Calculated properties

Compound	Symmetry	System	Functional	Result
SiSn	R-3m	-1% uniaxial strain along [0001]	r²SCAN	density of states within about 0.2 eV of the Fermi level 0.178 states/eV per atom
SbAsP6	R3	-	GGA-PBEsol	volume 21 Å³/atom
SrCa2Tl2As4	#12	-	HSE	volume 30 Å³/atom
Ag2WTe4	#121	-	rev-vdW-DF2	hole mass (harmonic mean over directions) 0.542 m_e
SrCaHf2N4	#99	-	LC-ωPBE	theoretical band gap 7.7 eV
HfTi2Ru	#123	-	r²SCAN	resistivity from phonons at 300 K (in the basal plane) 26.43 μΩ cm; resistivity from phonons at 300 K (along c) 42.49 μΩ cm; electron-phonon coupling constant λ 0.518; electrons' mean free path at 300 K 3.626 nm
Sc2ZrPdPt2	C2/c	-1% biaxial strain in the (001) plane	r²SCAN	longest distance from Zr to its first shell of neighbours 2.792 Å; strain normal to the (001) plane 0.908 %
Sc2Ir3Ga	#166	on the lattice of Y2Ir3Ga	r²SCAN+rVV10	density of states within about 0.2 eV of the Fermi level 0.671 states/eV per atom